Simulation summary

triclinic KNd(SO4)2 [P-1] by r²SCAN -> isochoric specific heat at 298 K 0.529 J/(g K)
orthorhombic Cs2V2O6·H2O [Pbcm] by r²SCAN -> isochoric specific heat at 298 K 0.474 J/(g K)
monoclinic PrNbO4 by r²SCAN -> isochoric specific heat at 298 K 0.387 J/(g K)
tetragonal Ba2HBr2F [P-4m2] by r2SCAN+rVV10 -> isochoric specific heat at 298 K 0.283 J/(g K)
Na2Y2O(BO3)2 [P21/c] by r²SCAN -> isochoric specific heat at 298 K 0.638 J/(g K)
johachidolite CaAlB3O7 by r²SCAN -> isochoric specific heat at 298 K 0.773 J/(g K)
trigonal Ba5Ir2O9 [P321] by r²SCAN -> isochoric specific heat at 298 K 0.277 J/(g K)
triclinic TlPTeO5 [P-1] by r²SCAN -> isochoric specific heat at 298 K 0.326 J/(g K)
MgCl2·H2O [Pnma] by r2SCAN+rVV10 -> isochoric specific heat at 298 K 0.948 J/(g K)
orthorhombic ZnMnGeO4 [Pnma] by r2SCAN+U -> isochoric specific heat at 298 K 0.528 J/(g K)
tetragonal ordered ZnTe0.5S0.5 [P-4m2] by r²SCAN -> isochoric specific heat at 298 K 0.323 J/(g K)
rhombohedral BiScS3 [R3c] by r²SCAN -> isochoric specific heat at 298 K 0.330 J/(g K)
Mo2O5 [Pmmn] by r2SCAN+U+rVV10 -> isochoric specific heat at 298 K 0.469 J/(g K)
alpha-Mg2V2O7 by r²SCAN -> isochoric specific heat at 298 K 0.743 J/(g K)
triclinic CaNiP2O7 [P-1] by r2SCAN+U -> isochoric specific heat at 298 K 0.661 J/(g K)
triclinic FeTi4(PO4)6 [P-1] by r2SCAN+U -> isochoric specific heat at 298 K 0.687 J/(g K)
monoclinic CaMn3O(PO4)3 [P21/m] by r2SCAN+U -> isochoric specific heat at 298 K 0.658 J/(g K)
Ba2Ti6O13 [C2/m] by r2SCAN+U -> isochoric specific heat at 298 K 0.524 J/(g K)
tetragonal La2Ni2O5 [P42/m] by r2SCAN+U -> isochoric specific heat at 298 K 0.376 J/(g K)
rhombohedral InAsF6 [R-3] by r²SCAN -> isochoric specific heat at 298 K 0.527 J/(g K)
tetragonal GeTe2 [I-42d] by r2SCAN+rVV10 -> isochoric specific heat at 298 K 0.219 J/(g K)
cubic DyPtSb [F-43m] by r²SCAN -> isochoric specific heat at 298 K 0.152 J/(g K)
trigonal ZrSeS [P3m1] by r2SCAN+rVV10 -> isochoric specific heat at 298 K 0.343 J/(g K)
Gd2Si2O7 [P41212] by r²SCAN -> isochoric specific heat at 298 K 0.394 J/(g K)